Computed values

formula  symmetry  case  theory  remark  result
orthorhombic TiCo₂B₄  Immm  neutral V(B) defect (3-fold site), 35-atom cell, from the pure elements  hybrid DFT (HSE06)  doubtful: it includes the strain energy of another functional's geometry  formation enthalpy 2.96 eV
hexagonal LaRh₆Ge₃As  P6̄m2  Bi(Ge) defect, 1 in 9  rVV10  doubtful: it includes the strain energy of another functional's geometry  substitutional energy 1.66 eV